1. ScS (#194), (101̄0) facet, 12.3 Å film: DFT (PBEsol) density of states within about 0.2 eV of the Fermi level 0.633 states/eV per atom
2. TaAu₂Cu, (110)-cut slab, about 8 Å thick, with Pd for the outermost Au: DFT (r2SCAN) (remark: doubtful) density of states within about 0.2 eV of the Fermi level 0.675 states/eV per atom
3. Sc4AgIn2Ga (R-3m), (10-10) surface, 7.0 Å film: DFT (PBEsol) density of states within about 0.2 eV of the Fermi level 0.927 states/eV per atom
4. Ta3TiC4, (11-20) film, about 8 Å thick ({110} on the underlying cubic axes), with V for the outermost Ta: hybrid DFT (HSE06) density of states within about 0.2 eV of the Fermi level 0.297 states/eV per atom
5. WCo₂Ni, (100)-cut slab, about 9 Å thick ({110} on the underlying tetragonal axes), with Pt for the outermost Co: optB86b-vdW density of states within about 0.2 eV of the Fermi level 1.126 states/eV per atom
6. PdFeOTe (P4/nmm), (101) surface, 3.5 Å film: DFT (r2SCAN) (remark: doubtful: the cells may differ in a second way, such as a distortion that only some of them made, so their differences needn't come from the stated change) density of states within about 0.2 eV of the Fermi level 0.557 states/eV per atom, spin polarisation near the Fermi level -28.48 %, largest spin moment on one atom 3.235 μB
7. Co4ZnGa3 (R-3m): hybrid DFT (HSE06) density of states within about 0.2 eV of the Fermi level 0.188 states/eV per atom
8. WPd₅Cu₄ (#123), (1 1 0) facet, 7.9 Å film: WC density of states within about 0.2 eV of the Fermi level 0.731 states/eV per atom
9. PdNiSn₂ (#164): HSE12s density of states within about 0.2 eV of the Fermi level 0.414 states/eV per atom, mean Fermi velocity 9.300 10⁵ m/s
10. CoCuAl (#11), (1 0 0) facet, 3.8 Å film: HSE03 density of states within about 0.2 eV of the Fermi level 0.433 states/eV per atom, spin polarisation near the Fermi level 2.21 %, largest spin moment on one atom 1.896 μB
11. V₅Al (#65), (1 0 0) facet, 4.3 Å film: HSE12s density of states within about 0.2 eV of the Fermi level 0.727 states/eV per atom
12. CaTi₂Ir₂ (#139): DFT (r2SCAN) density of states within about 0.2 eV of the Fermi level 0.778 states/eV per atom
13. Ta (Im-3m), (311) surface, 3.5 Å film: DFT (r2SCAN) density of states within about 0.2 eV of the Fermi level 1.421 states/eV per atom
14. ScZrGe (P4/nmm): rev-vdW-DF2 density of states within about 0.2 eV of the Fermi level 0.760 states/eV per atom
15. Mg₄PdAl (#97), (1 0 0) facet, 6.7 Å film: r2SCAN+rVV10 (remark: doubtful) density of states within about 0.2 eV of the Fermi level 0.415 states/eV per atom
16. Pd₃Au₃Ga₂ (#189): DFT (r2SCAN) density of states within about 0.2 eV of the Fermi level 0.428 states/eV per atom
17. ZrMnGe (#139): DFT (r2SCAN) density of states within about 0.2 eV of the Fermi level 0.514 states/eV per atom, spin polarisation near the Fermi level -17.99 %, largest spin moment on one atom 3.857 μB
18. TaW₅ (#12), (1 0 0) facet, 9.5 Å film: DFT (PBEsol) density of states within about 0.2 eV of the Fermi level 0.814 states/eV per atom
19. RhPt₄ (#87): DFT-LDA density of states within about 0.2 eV of the Fermi level 1.911 states/eV per atom
20. La6P5S (C2/m), (010) surface, 6.3 Å film: DFT (r2SCAN) density of states within about 0.2 eV of the Fermi level 0.410 states/eV per atom
21. YZrZn₂ (#123), (1 1 0) facet, 4.8 Å film: r2SCAN+SOC density of states within about 0.2 eV of the Fermi level 1.194 states/eV per atom
22. Pd₂AgSn₂ (#164), (101̄0) facet, 3.9 Å film: DFT (PBEsol) density of states within about 0.2 eV of the Fermi level 0.545 states/eV per atom
23. Sc₂GaSn₃ (#141), (1 0 1) facet, 8.2 Å film: optPBE-vdW density of states within about 0.2 eV of the Fermi level 0.658 states/eV per atom
24. Pt₂Ni₃B₂ (#12), (1 1 0) facet, 8.4 Å film: r2SCAN+rVV10 density of states within about 0.2 eV of the Fermi level 0.584 states/eV per atom